transition-state theory on HSE06-D3(BJ)//r2SCAN+rVV10 run on m-ZrO2(-111) hydroxylated with 4.5 bridging OH nm⁻², reaction OH* + EtOH → OEt* + H2O (EtOH = ethanol), supercell area 1.33 nm², p_gas = 10 Pa (remark: r2SCAN+rVV10 missed its lab check on sticking probabilities; an upper limit; no saddle was found) finished: lg of the reactive collision probability at the surface at 250 °C = 0.0
HSE06 ΔSCF on r2SCAN geometries run on InGaZnO4 in a low-density amorphous state at 4.75 g/cm³, O atom (neighbours Ga at 1.82 Å (which has 4 O), In at 2.09 Å (4 O), In at 2.13 Å (3 O); 3.35 Å from the defect) at an O vacancy holding one H (charge -1; as H on metal; the missing O was bonded to 1 In, 1 Ga and 1 Zn; nearest metals In at 2.0 Å, Zn at 2.0 Å, Ga at 2.0 Å, Ga at 3.0 Å and Zn at 3.7 Å) (remark: not checked against measurements; a learned potential made the glass; it may ionize in a larger cell; metals trap two of the electrons, and in HSE06 such forms are almost never as stable as charge +1; without the cell's charged background, about 0.2 eV higher per unit of positive charge) finished: O 1s chemical shift in binding energy, referenced to the average of all O sites in the defect-free film = -0.67 eV
HSE06-D3(BJ)//r2SCAN+rVV10 run on Cu2O(100) with 5.6 bridging OH per nm² (a model of copper's native oxide), reaction O-H* + hexyne → O-(hexyne·H)* (hexyne = 3-hexyne), 1.43 nm² cell (remark: r2SCAN+rVV10 missed its lab check on barriers; a lower path may exist) finished: reaction barrier from the adsorbed state = 1.98 eV, transition-state energy relative to the separated reactants = 1.14 eV
GGA-PBEsol run on Mn substituting for Cu at the (211) twin boundary in θ-CuAl2, one solute atom per 0.74 nm² (remark: not checked against measurements) finished: Rice-Wang change in cleavage work per impurity atom (negative when embrittling), impurity left in place on cleavage = 0.29 eV
LAK on r2SCAN geometries run on a-Ga2O3, Ga atom (bonded to 4 O; 3.77 Å from the defect) at an O vacancy holding one H (charge +1; as H on metal; the missing O was bonded to 3 Ga; nearest metals Ga at 1.7 Å, Ga at 1.9 Å, Ga at 2.5 Å, Ga at 3.1 Å and Ga at 3.5 Å) (remark: such values missed their lab check; a learned potential made the glass) finished: ⁷¹Ga NMR quadrupolar coupling parameter C_Q = -5.3 MHz
transition-state theory on optB88-vdW//r2SCAN+rVV10 (no better than guessing on published processes) run on bare Mo(110) vs. amorphous Si3N4 (4.3 nm⁻² NH2, 4.3 nm⁻² NH), initial uptake of bis(tert-butylimido)bis(dimethylamido)molybdenum after the inhibitor aniline (100 Pa; a layer with a one-molecule gap in each cell wherever it stays), p_precursor = 10 Pa (remark: r2SCAN+rVV10 missed its lab check on sticking probabilities; first steps on ideal surfaces, not a film's selectivity; one patch of a glass that a learned potential made; the limits are for a further step that takes 1 s or no time; the slab has a lower form; this approach missed its lab check on selectivity; uptake on Mo(110) is rough) finished: lower limit of log10 of the uptake-rate ratio Mo(110)/Si3N4 at 250 °C = -1.0, lower limit of log10 of the uptake-rate ratio Mo(110)/Si3N4 at 350 °C = -3.2, log10(uptake rate on Mo(110) / uptake rate on Si3N4) at 250 °C, upper limit = 3.4, log10(uptake rate on Mo(110) / uptake rate on Si3N4) at 350 °C, upper limit = 2.7
DD-PBE0 run on Cl interstitial in amorphous In-Zn-O (In:Zn = 1:2), at a site where it rests at charge -1 as a chloride ion, with Cl bonded to Zn at 2.30 Å, Zn at 2.43 Å, Zn at 2.46 Å, In at 2.92 Å, Fermi level at the conduction band minimum, against ½Cl2 (remark: a learned potential made the glass; not checked against measurements; one site in one model; includes a lasting rearrangement of the glass) finished: formation energy at charge -1 = -0.70 eV
HSE06-D3(BJ)//r2SCAN+rVV10 run on 4H-SiC(0001), with one H on each top Si atom, etch step (*C)2SiH2 + H(g) → (*C)SiH3 + *C• (H• breaking the Si-C back bond, from the Si side; once the site has reacted with 1 H2), 0.98 nm² cell (remark: this method missed its lab check on barriers; a lower path may exist; on the hexagonally stacked one of this polytype's two terraces; semilocal DFT tends to lower or remove radicals' barriers) finished: activation energy Ea with respect to the adsorbed reactant state = 0.17 eV, transition-state energy relative to the separated reactants = 0.13 eV, overall activation barrier ΔE‡ (largest uphill difference between any state and a subsequent one) = 0.28 eV